Computed values

Calculations on a free-standing (010) slab of monoclinic (P21/c) Hf0.5Zr0.5O2 with 6 cation layers (Hf/Zr/Hf/Zr plane sequence, 1 O replaced per side per 27 Å² cell, with 2 Cl for every O removed) with r2SCAN+rVV10 (remark: not checked against measurements; the k-mesh can miss a band edge) yield an IP (surface with the higher vacuum level) of 7.81 eV, an ionization potential (IP) at the face with the lower vacuum level of 7.41 eV, an electron affinity referenced to the higher of the slab's two vacuum levels of 4.27 eV, an electron affinity relative to the lower of the film's two vacuum levels of 3.86 eV and a calculated band gap Eg (counting any surface states) of 3.55 eV. With HSE06 on r2SCAN+rVV10 geometries, we obtain for a polar o-phase (Pca21) HfO2 (011) film with 8 layers of metal ions and vacuum on both sides (polar along c, 1 N_O (positive face) and 1 F_O (negative face) per 37 Å² surface cell) (remark: not checked against measurements; the k-mesh can miss a band edge) an ionization energy at the positive polar face of 6.53 eV, an ionization energy of the negative polar surface of 6.68 eV, an EA of the positively polarized surface of 1.47 eV, an electron affinity (EA) on the face with negative polarisation charge of 1.62 eV and a calculated band gap Eg (counting any surface states) of 5.05 eV. With one-shot HSE06 on r2SCAN+rVV10 orbitals and geometries, we obtain for a free-standing (010) slab of monoclinic (P21/c) ZrO2 with 6 cation layers (NH3 uptake: 1 per 27 Å² per face) (remark: this method missed its lab check; sensitive to the arrangement of H; the k-mesh can miss a band edge) an ionization energy from the bulk VBM averaged over both surfaces of 7.39 eV.